DFT results

According to HSE06, substitutional Mo on the La site in 3R-CuLaO2 (1 in 13) (remark: doubtful: differences from other cells or methods may come from unequal k-meshes, smearings or other settings) has a largest local spin magnetic moment μ_spin of 2.509 μB.
At the PBEsol level, the (010) face of hafnium titanium chromium carbide Hf2TiCrC4 (C2/m, monoclinic) (7.8 Å film) shows an electron work function of 3.5 eV.
According to HSE06, substitutional Sb on the Te site in tin telluride SnTe2 (C2/m, monoclinic) (1 in 16) has an electronic density of states near the Fermi level (within about 0.4 eV) of 0.507 states/eV per atom.
At the r²SCAN level, neutral antisite Si on the W sublattice in titanium tungsten silicide TiWSi (Pnma, orthorhombic) (24-atom cell, from the pure elements) shows a formation energy of 1.2 eV.
At the HSE06 level, intermetallic La2Zn2CdGa2 (C2/m, monoclinic) shows an electronic density of states near the Fermi level (within about 0.4 eV) of 0.453 states/eV per atom and a mixing energy relative to La2Zn3Ga2 and La2Cd3Ga2 in the C2/m structure of -25.06 meV per atom.
At the r²SCAN level, a neutral Se monovacancy (next to 3 Cu and 1 Pd) in palladium copper selenide PdCu2Se4 (Imma, orthorhombic) (28-atom cell, from the pure elements) shows a formation energy of 0.8 eV.
In experiments on undoped MgSiO3 (enstatite, Pbca), the band gap is 8.8 eV (300 K, normal-incidence specular reflectance). At the HSE06 level, substitutional As on the Si site in MgSiO3 post-perovskite (1 in 12) shows a theoretical largest energy gap near the Fermi level of 2.938 eV, a theoretical occupied-unoccupied gap of 1.304 eV, a net spin magnetisation per cell of 1 μB and a largest local spin magnetic moment μ_spin of 0.253 μB.
At the HSE06 level, YbScBi4O8I2 (I4/mmm) (remark: 4f levels left out) shows a theoretical bandgap energy of 0.0 eV.
According to HSE06, a neutral Zn monovacancy (site 2 of 3) in intermetallic SrMg2Zn9 (C2/m, monoclinic) (36-atom cell, from the pure elements) (remark: doubtful: it includes the strain energy of another functional's geometry) has a formation energy of 0.3 eV.
According to r²SCAN, substitutional S on the O site (site 1 of 4) in yttrium iridium oxide YIrO4 (P21/c, monoclinic) (1 in 32) has an electronic density of states near the Fermi level (within about 0.4 eV) of 0.582 states/eV per atom.
At the r²SCAN level, Cs2HOCl (P21/m, monoclinic) shows an electron effective mass m* of 0.41 m₀.
At the SCAN+rVV10 level, neutral antisite Ta on the Pt sublattice (site 4 of 4) in intermetallic Y2TaPt9 (P4/mmm, tetragonal) (24-atom cell, from the pure elements) (remark: doubtful: it includes the strain energy of another functional's geometry) shows a formation energy of 1.1 eV.